{"compound": "Co2Ir", "space_group": "Cm", "method": "r2SCAN", "energy of formation [eV per atom]": 0.02}
{"compound": "BiHgAs", "space_group": "Aem2", "method": "r²SCAN+rVV10", "net moment [μB per atom]": 0.00}
{"compound": "AlCa2O3I", "space_group": "P4/nmm", "method": "r2SCAN", "theoretical band gap [eV]": 3.57}
{"compound": "Bi2Yb", "space_group": "Cmcm", "method": "r²SCAN+rVV10", "net moment [μB per atom]": 0.00}
{"compound": "Mg3RhIn", "space_group": "Cmcm", "system": "(010) surface", "method": "r2SCAN", "surface energy [J/m²]": 1.01}
{"compound": "Pd2FeSe2", "space_group": "Ibam", "method": "r2SCAN", "bulk modulus [GPa]": 94}
{"compound": "ordered Hg0.8Zn0.2S", "space_group": "R3m", "method": "r²SCAN+rVV10", "volume [Å³ per atom]": 24.3}
{"compound": "GaIr2La2", "space_group": "C2/c", "system": "(101) slab", "method": "r2SCAN", "surface energy [J/m²]": 1.04}
{"compound": "CdCu2SiTeSe3", "space_group": "Cm", "method": "r²SCAN+rVV10", "density [g/cm³]": 5.61, "energy above competing phases [meV/atom]": 18, "cohesive energy [eV/atom]": 3.50}
{"compound": "AgSb2S3Cl", "space_group": "P21/m", "method": "r2SCAN", "energy of formation [eV per atom]": -0.40}
{"compound": "Ni12Fe3Nb", "space_group": "Im-3m", "system": "(111) slab, slab: large", "method": "r2SCAN", "adsorption energy of C by r2SCAN [eV]": 2.04, "adsorption energy of O by r2SCAN [eV]": -1.30, "adsorption energy of C less that of O by r2SCAN [eV]": 3.35}
{"compound": "WScB3", "space_group": "Cmcm", "system": "(131) slab", "method": "r2SCAN", "adsorption energy of whole CO2 in r2SCAN [eV]": -2.33}